First-principles data

Calculations on a Si atom (in Cl2Si; bonded to 2 Cl, and to 4 W of the surface) of reacted Si2Cl6 (split into ClSi (on W), Cl2Si (on W) and 3 × Cl (on W)) on bare W(110) (coverage 0.88 per nm²) with RPBE ΔSCF on r2SCAN+rVV10 geometries (remark: not checked against measurements; other products may be lower) yield a core-level Si 2p3/2 binding-energy shift (relative to Si bonded to 3 Cl and Si in gaseous Si2Cl6, after adding the adsorbate-free surface's work function) of -4.10 eV. Calculations on the gas-phase dissociative electron attachment e⁻ + GeHF2 → GeF2 + H⁻ with ωB97M-V//ωB97X-D3(BJ) (remark: not checked against measurements) yield a thermochemical threshold energy at 0 K of 0.17 eV. With r2SCAN on r2SCAN+rVV10 geometries, we obtain for a surface N atom (bonded to 2 H, and to Si of the adsorbate; donating an H bond to N; 3.0 Å above the adsorbate-free surface's top heavy atom) beside reacted SiCl4 (split into Cl3H2NSi (with NH2 from the slab, with no bond to the surface) and Cl (on Al)) on AlN(0001) with its top Al layer fully capped by NH2 and NH3 in a 3:1 ratio (at a coverage of 1.00/nm²) (remark: the slab has an unscreened polarization field; other products may be lower) a Bader charge of N (ground state) of -1.70 e and a Bader charge of N (with the core hole, counting its charge) of -1.45 e. Calculations on SiO2 (space group P3121) (alpha-quartz, compressed in the [0001] direction with the remaining stresses relaxed to zero) with DFT-r2SCAN (remark: past the first instability in r2SCAN) yield a transverse strain (along [2-1-10], at 14% compressive strain) of 5.3 %, a transverse strain (along [2-1-10], at 16% compressive strain) of 6.7 %, a transverse strain (along [2-1-10], at 18% compressive strain) of 8.2 %, a transverse strain (along [2-1-10], at 19% compressive strain) of 9.0 %, a transverse strain (along [2-1-10], at 20% compressive strain) of 9.8 % and a transverse strain (along [2-1-10], at 22% compressive strain) of 11.2 %.